We ran r²SCAN on In<sub>2</sub>Al<sub>5</sub>As<sub>6</sub>Sb (R3m, #160) and found that its cell length a is 4.138 Å and its lattice parameter c is 71.45 Å. We ran r²SCAN on Sb substituting for Mg in MgO2 (Pa-3) (1 in 16) and found that its cell length a is 4.890 Å, its average distance from the dopant site to its 6 nearest neighbors is 2.265 Å and its volume change per atom is 3.489 %. We ran r²SCAN on Ba<sub>3</sub>FeSn<sub>2</sub>O<sub>9</sub> (P-3m1, #164) and found that its cell length a is 5.755 Å and its lattice parameter c is 7.062 Å. When germanium-site tin (SnGe) (site 2 of 3) in ordered Si<sub>0.5</sub>Ge<sub>0.5</sub> (C2, #5) (1/15 substitution) is calculated with r²SCAN, the cell length a is 12.46 Å, the lattice constant b is 5.577 Å, the lattice parameter c is 8.815 Å, the average distance from the dopant site to its 4 nearest neighbors is 2.580 Å and the volume change per atom is 1.542 %.